DFT results

Ta$_4$Mo$_3$Ir in Pmmm, #47 by DFT-LDA -> ΔE$_f$ -0.3 eV atom⁻¹
Ti$_4$CrN$_5$ in I4/mmm, #139 by MACE-MPA-0 (machine-learned potential) (remark: not the ground state) -> ΔE$_f$ -1.5 eV atom⁻¹
Hf$_4$CoAg in P4/mmm, #123 by DFT (PBEsol) -> ΔE$_f$ -0.2 eV atom⁻¹
ordered CdS$_{0.5}$Se$_{0.5}$ in I$\bar{4}$2d, #122 by PET-OMat-S+D3(BJ) (machine-learned potential) -> ΔE$_f$ -0.6 eV atom⁻¹
ordered Ba$_{0.5}$Ca$_{0.5}$F in R$\bar{3}$m, #166 by r2SCAN meta-GGA -> ΔE$_f$ -3.1 eV atom⁻¹
Ca$_2$AgCu$_3$P$_4$ in P$\bar{4}$m2, #115 by r2SCAN+SOC (remark: doubtful: it includes the strain energy of another functional's geometry) -> ΔE$_f$ -0.6 eV atom⁻¹
CoCrP$_2$ in P2$_1$/m, #11 by r2SCAN meta-GGA -> ΔE$_f$ -0.5 eV atom⁻¹
Ca4Au2Ge in R-3m by DFT (PBEsol) -> ΔE$_f$ -0.7 eV atom⁻¹
VMo$_4$ in C2/m, #12 by DFT-LDA (remark: doubtful: it includes the strain energy of another functional's geometry) -> ΔE$_f$ -0.1 eV atom⁻¹
YSc$_3$C$_2$S$_2$ in P3m1, #156 by HSE06 hybrid DFT -> ΔE$_f$ -1.5 eV atom⁻¹
Pd$_{10}$CdNi in C2/m, #12 by HSE06 hybrid DFT -> ΔE$_f$ -0.2 eV atom⁻¹
KRbMnF$_5$ in Pmmm, #47 by rSCAN (remark: doubtful: it includes the strain energy of another functional's geometry) -> ΔE$_f$ -3.0 eV atom⁻¹